First-principles data

formula	space group	system	method	remark	result
Na₄MgAl₂GeO₈	Pc, monoclinic	-	HSE06	-	calculated VBM–CBM gap 5.10 eV
YPtAs (10-13)	P6₃/mmc, hexagonal	-	r2SCAN	-	surface energy per unit area 1.23 J/m²
La₆GeTe₅	P-3m1, trigonal	-	rev-vdW-DF2	-	cell volume per atom 33.1 A^3/atom
NbW₂B (101)	Cmcm, orthorhombic	-	r2SCAN	-	surface energy per unit area 3.38 J/m²
Pb₈Cr₇OsO₃₂	P1, triclinic	-	r2SCAN	-	E_f -1.68 eV/atom
ScPtP	Pnma, orthorhombic	-	r2SCAN	-	G 69 GPa; Young's modulus (Y) 179 GPa
Li2PrAlO4	I-42m	(001) surface, another cut	r2SCAN	may be polar	surface energy per unit area 2.20 J/m²
Li3Sr2Bi	R-3m	(0001) surface	r²SCAN+rVV10	-	surface energy per unit area 0.55 J/m²
YIr₃B	Pm-3m, cubic	-	r2SCAN	-	ρ 15.17 g/cc; decomposition energy (negative if stable) 39 meV atom⁻¹; E_coh 7.03 eV/atom; density of states at the Fermi energy 0.47 per eV per atom
MgHf₂Ti₃N₆ (131)	C2/m, monoclinic	-	r2SCAN	-	surface energy per unit area 1.53 J/m²
KSrRh₃PtBi₄	P-1, triclinic	-	r²SCAN+rVV10	-	ρ 10.08 g/cc; decomposition energy (negative if stable) 82 meV atom⁻¹; E_coh 4.02 eV/atom; density of states at the Fermi energy 0.52 per eV per atom
Tl₂ScSbSe₄	R-3m, rhombohedral	-	r²SCAN+rVV10	-	cell volume per atom 27.1 A^3/atom